When ZrNbCAs (P-3m1, trigonal) (P-3m1 order with 15% unlike pairs) is calculated with r2SCAN, the formation enthalpy is -0.98 eV atom⁻¹.
We ran SCAN+rVV10 on Fe4As3PSe4 (P1, triclinic) (P1 order with 40% unlike pairs) (remark: doubtful: it includes the strain energy of another functional's geometry) and found that its formation enthalpy is -0.29 eV atom⁻¹.
We ran SCAN+rVV10 on cobalt palladium silicide (CoPdSi4) (R-3m, rhombohedral) and found that its formation enthalpy is -0.35 eV atom⁻¹.
We ran PET-MAD-S 1.6 (machine-learned potential) on sodium lithium zinc sulfide (NaLiZnS2) (I-4m2, tetragonal) and found that its formation enthalpy is -1.22 eV atom⁻¹.
When lanthanum hafnium bismuth oxide (LaHfBiO6) (P312, trigonal) is calculated with r2SCAN, the formation enthalpy is -2.72 eV atom⁻¹.
When Cr2FeGa intermetallic (F-43m, cubic) is calculated with RPA@PBEsol (remark: doubtful: it includes the strain energy of another functional's geometry), the formation enthalpy is 0.00 eV atom⁻¹.
We ran vdW-DF-C09 on ScCo5 intermetallic (P6/mmm, hexagonal) (remark: doubtful: it includes the strain energy of another functional's geometry) and found that its formation enthalpy is -0.09 eV atom⁻¹.
We ran LDA on Sr3Al3Si2SbO14 (P321, trigonal) (remark: doubtful: it includes the strain energy of another functional's geometry) and found that its formation enthalpy is -3.16 eV atom⁻¹.
We ran r2SCAN on Au2Ni2SnBi (Cmcm) and found that its formation enthalpy is 0.01 eV atom⁻¹.
When Ti3CoPt2Si3 (P3m1) is calculated with r2SCAN, the formation enthalpy is -0.47 eV atom⁻¹.
When BaYCu2Ga2 (P-3m1) is calculated with HSE06 (remark: doubtful: it includes the strain energy of another functional's geometry), the formation enthalpy is -0.43 eV atom⁻¹.
When Ce2HfN2S2 (I4/mmm, tetragonal) is calculated with r2SCAN (remark: doubtful: it includes the strain energy of another functional's geometry), the formation enthalpy is -2.10 eV atom⁻¹.
We ran BLYP on CoAu6In2 intermetallic (C2/m, monoclinic) (remark: doubtful: it includes the strain energy of another functional's geometry) and found that its formation enthalpy is 0.13 eV atom⁻¹.
We ran PBEsol on MnSnPb intermetallic (Ima2, orthorhombic) and found that its formation enthalpy is 0.15 eV atom⁻¹.
We ran HSE06 on TaNb2Ni2Al7 intermetallic (Cm, monoclinic) (remark: doubtful: it includes the strain energy of another functional's geometry) and found that its formation enthalpy is -0.32 eV atom⁻¹.
We ran vdW-DF2 on NiGaSi2O6 (R3, rhombohedral) (R3 order with 23% unlike pairs) (remark: doubtful: it includes the strain energy of another functional's geometry) and found that its formation enthalpy is -1.88 eV atom⁻¹.
When SnGe2O6 (P-31m, trigonal) is calculated with TPSS, the formation enthalpy is -1.70 eV atom⁻¹.
We ran MACE-MPA-0 (machine-learned potential) on Mg3SiO (Pm-3m, cubic) and found that its formation enthalpy is -1.03 eV atom⁻¹.
When Sn3Ge2Si (P3m1, trigonal) is calculated with HSE06 (remark: doubtful: it includes the strain energy of another functional's geometry), the formation enthalpy is 0.14 eV atom⁻¹.
When Mg6SnAl intermetallic (P4/mmm, tetragonal) is calculated with r2SCAN, the formation enthalpy is -0.06 eV atom⁻¹.
When titanium gold boride (TiAuB) (P-3m1, trigonal) is calculated with LDA (remark: doubtful: it includes the strain energy of another functional's geometry), the formation enthalpy is -0.70 eV atom⁻¹.
When manganese sulfide (MnS2) (P-3m1, trigonal) is calculated with r²SCAN+rVV10, the formation enthalpy is -0.85 eV atom⁻¹. As measured, MnS2 (Pa-3) has a formation enthalpy of -53.5 kcal/mol, or -0.773 eV/atom (298 K).
When CaYPTe (R3m, rhombohedral) is calculated with SevenNet-0 (machine-learned potential), the formation enthalpy is -1.55 eV atom⁻¹.
When AlCrRh4Ga2 (P4/mmm) is calculated with r2SCAN, the formation enthalpy is -0.73 eV atom⁻¹.